Calculated properties

an N vacancy with added O near the interface of Al2O3 on Al0.25Ga0.75N(0001), 1.5 Å into the Al0.25Ga0.75N from interface 1, the Ga face, (0001), of Al0.25Ga0.75N against Al2O3 by TASK (remark: one site in one model; the same calculation in HSE06 missed its lab check) -> defect transition level (+1/-1) above E$_{V}$ of Al$_{0.25}$Ga$_{0.75}$N 3.61 eV
Ga substituting for Si near the Si$_{3}$N$_{4}$/Al$_{0.25}$Ga$_{0.75}$N interfaces on both polar faces, 2.8 Å into the amorphous Si3N4 from interface 2, the N face, (000-1), of Al0.25Ga0.75N against Si3N4, at a site bonded to 4 N by HISS (remark: one site in one model; a metastable level in HSE06; not converged with the cell's size; the same calculation in HSE06 missed its lab check) -> defect transition level (0/-1) above E$_{V}$ of Al$_{0.25}$Ga$_{0.75}$N 1.77 eV
near-interface V_Al, SiO$_{2}$ on the polar faces of Al$_{0.25}$Ga$_{0.75}$N, 3.9 Å into the Al0.25Ga0.75N from interface 2, the N face, (000-1), of Al0.25Ga0.75N against SiO2, at a site bonded to 4 N by r2SCAN (remark: one site in one model; not converged with the cell's size; the same calculation in HSE06 missed its lab check) -> defect transition level (0/-2) above E$_{V}$ of Al$_{0.25}$Ga$_{0.75}$N 1.20 eV